When Sn4O(PO4)2 in P-1 is calculated with r2SCAN, the formation enthalpy is -1.87 eV/atom.
We ran r2SCAN+U on V2(SO4)3 in C2/c and found that its formation enthalpy is -1.80 eV/atom.
We ran r2SCAN+U on Mn2Pt2O7 in Fd-3m and found that its formation enthalpy is -1.26 eV/atom.
When CsAg3ZrSe4 in P-43m is calculated with r2SCAN+rVV10, the formation enthalpy is -0.77 eV/atom.
We ran r2SCAN+rVV10 on CsSb4O6Br in P6/mmm and found that its formation enthalpy is -1.50 eV/atom.
We ran r2SCAN on LaMgGaGe2 in P3m1 and found that its formation enthalpy is -0.59 eV/atom.
We ran r2SCAN+rVV10 on Tl3Nd2ErSe6 in C2/m and found that its formation enthalpy is -1.59 eV/atom.
We ran r2SCAN on Fe4Co2SnSi in P-4m2 and found that its formation enthalpy is -0.09 eV/atom.
We ran r2SCAN on W3Mo5 in Pmm2 and found that its formation enthalpy is 0.00 eV/atom.
When Fr4ZrSe4 in I-42m is calculated with r2SCAN+rVV10, the formation enthalpy is -1.47 eV/atom.
We ran r2SCAN+rVV10 on Ca5MnSe6 in C2/m and found that its formation enthalpy is -2.07 eV/atom.
We ran r2SCAN on Y2Pd4AlGe3 in P-4m2 and found that its formation enthalpy is -0.87 eV/atom.
We ran r2SCAN on Zr2Cr4Zn3C3 in C2/c and found that its formation enthalpy is -0.34 eV/atom.
We ran r2SCAN on Y3Mg3Cu2Ga in P-62m and found that its formation enthalpy is -0.28 eV/atom.
We ran r2SCAN on SrPtAu in Imma and found that its formation enthalpy is -0.80 eV/atom.
When Cs2TlBi in P21/m is calculated with r2SCAN+rVV10, the formation enthalpy is -0.42 eV/atom.